DFT results

We ran DFT-HSE06 on Hf2Zr4RuSn2 in Amm2, #38 and found that its mean atomic volume is 21.5 Å3/atom.
We ran SevenNet-0 (machine-learned potential) on MnFe5Ni6 in Cmmm, #65 and found that its bulk modulus is 121 GPa.
We ran PBEsol+DMFT on Fe3CoMnNi in P4mm, #99 and found that its highest long-lived on-site d-electron moment in the paramagnetic (PM) phase is 2.304 μ_B and its largest equal-time local magnetic moment of any d shell is 2.611 μ_B.
We ran DFT-r2SCAN on In4SiS3 in Pmmm, #47 and found that its electronic DOS in a window of about ±0.4 eV centered on the Fermi energy is 0.277 states/eV per atom.